DFT results

Ba8Ga2Sr (#12) by r2SCAN => plasma frequency 1.21 eV, rms Fermi velocity 2.02 ×10⁵ m/s, resistivity times mean free path 74.4 ×10⁻¹⁶ Ω m², lowest plasma frequency 0.87 eV, highest plasma frequency 1.39 eV, resistivity times mean free path along best axis 58.7 ×10⁻¹⁶ Ω m²
Ca3Cu2Zn7 (R-3m) by r2SCAN => reflectance (450 nm) 68 %, reflectance (550 nm) 78 %, reflectance (633 nm) 83 %, reflectance (650 nm) 82 %
Zr2Se (P63/mmc) by r2SCAN => formation energy -1.02 eV per atom
V3S (P42/nbc) by r2SCAN => unscreened plasma energy of free electrons 1.89 eV, least unscreened plasma energy over polarisations 1.83 eV, lowest plasmon 23.12 eV, sunlight absorbed by an opaque piece 37 %, daylight through a 10 nm film 15 %, width of hyperbolic range 0.00 eV
Bi3CoZr5 (#193) by r2SCAN => states at the Fermi level per eV per atom of its element (Zr 4d) 0.80, states at the Fermi level per eV per atom of its element (Co 3d) 0.78, states at the Fermi level per eV per atom of its element (Bi 6s) 0.016, states at the Fermi level per eV per atom of its element (Bi 6p) 0.15
Ca8GaMg2 (#12) by r2SCAN => mean Bader charge (Ca) 1.12 e, mean Bader charge (Mg) -2.88 e, mean Bader charge (Ga) -3.21 e
Sc6AsSe2S3 (C2/m) by r2SCAN => interband ε2 (0.5 eV) 44, interband ε2 (0.75 eV) 22, interband ε2 (1 eV) 26, interband ε2 (1.25 eV) 11, interband ε2 (1.5 eV) 6.3, interband ε2 (2 eV) 3.7
C30H16Cl2CuN4O4 (P-1) by HSE06 => sizes of the largest moments within atomic spheres (Cu) 0.68 μB
GaInRh2 (#123) by r2SCAN => states at the Fermi level per eV per atom of its element (Rh 4d) 0.44, states at the Fermi level per eV per atom of its element (In 5s) 0.009, states at the Fermi level per eV per atom of its element (In 5p) 0.15, states at the Fermi level per eV per atom of its element (Ga 4s) 0.049, states at the Fermi level per eV per atom of its element (Ga 4p) 0.16
La2IrS5 (Pbam) by r2SCAN => magnetisation 0.041 T, spin polarisation at Fermi level -26 %
GdIn6La (#123) by r2SCAN => nearest neighbours (Gd–In) 3.28 Å, nearest neighbours (In–In) 3.28 Å, nearest neighbours (La–In) 3.33 Å
zinc selenite (#12) by r2SCAN+rVV10 => electron mass (along [10−1]) 0.34 m_e, electron mass (along b) 1.4 m_e, electron mass (at 19° from [101]) 1.9 m_e
CrO6Sc3 (#148) by r2SCAN+U shifted to the HSE06 gap => refractive index at 589 nm (across c) 2.04, refractive index at 589 nm (along c) 2.03
Al5Ba2Mg12 (#166) by r2SCAN => nearest neighbours (Al–Al) 2.72 Å, nearest neighbours (Mg–Al) 2.93 Å, nearest neighbours (Ba–Al) 3.52 Å
Au4Mg2YZr (#123) by r2SCAN => theoretical band gap with spin-orbit coupling 0.00 eV
Ni2Rh3Y (#191) by r2SCAN => interband ε2 (3 eV) 13, interband ε2 (5 eV) 5.3